First-principles data

NiSi2, B step (close-packed, with a triangular microfacet) on the (111) surface, fluorite structure, unreconstructed, one layer high | RPBE on rescaled PBEsol geometries (remark: the same calculation in r2SCAN+rVV10 missed its lab check; not converged with the slab's thickness or the k-mesh) | step formation energy per length (extrapolated to an isolated step from terraces 4.4 to 14.3 Å wide): 74.4 meV/Å